DFT results

DFT (PBEsol) predicts that the (0001) surface of Ag₂CuAl₂ (No. 166) (10.7 Å thick film) (remark: doubtful) has a near-Fermi-level density of states (DOS, window half-width ≈ 0.2 eV) of 0.282 states/eV per atom.
r2SCAN meta-GGA predicts that WPt₄ (No. 87) has a near-Fermi-level density of states (DOS, window half-width ≈ 0.2 eV) of 0.803 states/eV per atom.
optB88-vdW gives the (010) surface of V₅Ge (No. 65) (6.1 Å thick film) a near-Fermi-level density of states (DOS, window half-width ≈ 0.2 eV) of 1.732 states/eV per atom.
HSE06 hybrid DFT gives the (110) surface of Hf₂ZrNi (No. 123) (6.7 Å thick film) a near-Fermi-level density of states (DOS, window half-width ≈ 0.2 eV) of 0.822 states/eV per atom.
TM gives TiAlN₂ (No. 166) a near-Fermi-level density of states (DOS, window half-width ≈ 0.2 eV) of 0.328 states/eV per atom and an average v_F of 4.998 10⁵ m/s.
DFT (PBEsol) gives MgLa₂Co₂ (No. 12) (remark: doubtful: it relaxed to a cell whose proportions differ from the given one's by over 8%) a near-Fermi-level density of states (DOS, window half-width ≈ 0.2 eV) of 0.795 states/eV per atom.
DFT (PBEsol) predicts that fluorite-type dysprosium dihydride has a near-Fermi-level density of states (DOS, window half-width ≈ 0.2 eV) of 2.890 states/eV per atom, an average v_F of 0.696 10⁵ m/s, a spin polarization near the Fermi level of -91.85 % and a largest local magnetic moment (spin contribution) of 4.642 μB.
vdW-DF-C09 predicts that the (110) surface of AgCu2 (I4/mmm) (5.7 Å film) has a near-Fermi-level density of states (DOS, window half-width ≈ 0.2 eV) of 0.321 states/eV per atom.
DFT-LDA predicts that LiCeCu₂P₂ (No. 164) has a near-Fermi-level density of states (DOS, window half-width ≈ 0.2 eV) of 1.385 states/eV per atom, a spin polarization near the Fermi level of 77.53 % and a largest local magnetic moment (spin contribution) of 0.630 μB.
r²SCAN+rVV10 predicts that the (110) surface of Ti5NiGa4 (P4/mmm) (3.9 Å film) (remark: doubtful) has a near-Fermi-level density of states (DOS, window half-width ≈ 0.2 eV) of 0.509 states/eV per atom.
r2SCAN meta-GGA gives a (100)-cut slab of BaPdGe₃ (roughly 9 Å in thickness, outermost Pd sites occupied by Ni) (remark: doubtful) a near-Fermi-level density of states (DOS, window half-width ≈ 0.2 eV) of 0.434 states/eV per atom.
rVV10 predicts that a 2D sheet of NbWS₂Se₂ (No. 12) (thickness of 2 layers) has a near-Fermi-level density of states (DOS, window half-width ≈ 0.2 eV) of 0.559 states/eV per atom.
r2SCAN meta-GGA predicts that the (112̄0) surface of Co₂Pd₃Ni (No. 156) (5.3 Å thick film) has a near-Fermi-level density of states (DOS, window half-width ≈ 0.2 eV) of 0.979 states/eV per atom, a spin polarization near the Fermi level of -52.99 % and a largest local magnetic moment (spin contribution) of 2.186 μB.
r2SCAN meta-GGA predicts that a (010) film of NiCu2Al2 (about 7 Å thick ({001} on the underlying tetragonal axes), with In for the outermost Al) (remark: doubtful) has a near-Fermi-level density of states (DOS, window half-width ≈ 0.2 eV) of 0.406 states/eV per atom.
HSE06 hybrid DFT predicts that a (100)-cut slab of CaPd₄In₂ (approximately 8 Å thick, indexed in the ordered unit cell, with Ga on the outermost In sites) (remark: doubtful) has a near-Fermi-level density of states (DOS, window half-width ≈ 0.2 eV) of 0.379 states/eV per atom.
AM05 predicts that the (001) surface of NiCu8 (I4/mmm) (3.6 Å film) has a near-Fermi-level density of states (DOS, window half-width ≈ 0.2 eV) of 0.475 states/eV per atom.
HSE06 hybrid DFT gives SnGe (No. 194) a near-Fermi-level density of states (DOS, window half-width ≈ 0.2 eV) of 0.011 states/eV per atom.
r2SCAN meta-GGA predicts that Hf₂PdCu₂ (No. 127) has a near-Fermi-level density of states (DOS, window half-width ≈ 0.2 eV) of 0.706 states/eV per atom.
TASK predicts that the (100) surface of Ba₂Sc₂Sb₂P (No. 139) (12.3 Å thick film) has a near-Fermi-level density of states (DOS, window half-width ≈ 0.2 eV) of 0.418 states/eV per atom.
r2SCAN meta-GGA predicts that the (112̄0) surface of Mg₄Pt₂PdAg (No. 166) (11.2 Å thick film) has a near-Fermi-level density of states (DOS, window half-width ≈ 0.2 eV) of 0.347 states/eV per atom.
r2SCAN meta-GGA predicts that the (010) surface of ZnAl₃ (No. 12) (8.4 Å thick film) has a near-Fermi-level density of states (DOS, window half-width ≈ 0.2 eV) of 0.382 states/eV per atom.
optPBE-vdW predicts that the (100) surface of ScRhCoSi2 (I-4m2) (7.7 Å film) has a near-Fermi-level density of states (DOS, window half-width ≈ 0.2 eV) of 0.641 states/eV per atom.
HSE06 hybrid DFT predicts that the (010) surface of Cu2I3 (Cc) (18.4 Å film) has a near-Fermi-level density of states (DOS, window half-width ≈ 0.2 eV) of 0.738 states/eV per atom.
DFT (PBEsol) gives the (010) surface of lanthanum cobalt manganese oxide (No. 14) (8.1 Å thick film) a near-Fermi-level density of states (DOS, window half-width ≈ 0.2 eV) of 0.482 states/eV per atom, a spin polarization near the Fermi level of -49.96 % and a largest local magnetic moment (spin contribution) of 2.887 μB.